DFT results

According to r2SCAN+rVV10, PtGeSe3 [C2/m] has a hole effective mass at 23° from [101] of 0.56 m_e, a hole effective mass at 3° from [101̄] of 1.0 m_e and a m*_h,b of 1.2 m_e.
At the DFT-r2SCAN level, CuAu4Zn2Al [R-3m] shows a shortest Au–Zn distance of 2.67 Å, a shortest Au–Al distance of 2.68 Å and a shortest Cu–Au distance of 2.73 Å.